V_S carrying 2 extra F atoms near the amorphous Al$_{2}$O$_{3}$/single-layer MoS$_{2}$ interface, 1.5 Å from interface 1 in monolayer MoS$_{2}$ by HISS (remark: one site in one model; shallow levels aren't counted; includes a wider rearrangement of the stack; its depth differs with its charge) => q$_{stable}$ at E$_{F}$ = E$_{V}$(monolayer MoS$_{2}$) 0.00 e, stable charge state with the Fermi level at the conduction band minimum of monolayer MoS$_{2}$ -1 e
V_S carrying 2 extra H atoms near the amorphous HfO$_{2}$/single-layer MoS$_{2}$ interface, 1.5 Å from interface 1 in monolayer MoS$_{2}$ by r²SCAN+rVV10 (remark: one site in one model; shallow levels aren't counted; the passivant doesn't stay bonded at the defect; its depth differs with its charge; a broken-symmetry spin state) => q$_{stable}$ at E$_{F}$ = E$_{V}$(monolayer MoS$_{2}$) 2 e, stable charge state with the Fermi level at the conduction band minimum of monolayer MoS$_{2}$ 0.00 e
near-interface V_O, amorphous SiO$_{2}$ on 1L MoS$_{2}$, a-SiO$_{2}$ side, 5.1 Å from interface 1, site with 2 Si nearest neighbors by HISS (remark: one site in one model; shallow levels aren't counted) => q$_{stable}$ at E$_{F}$ = E$_{V}$(monolayer MoS$_{2}$) 2 e, stable charge state with the Fermi level at the conduction band minimum of monolayer MoS$_{2}$ 0.00 e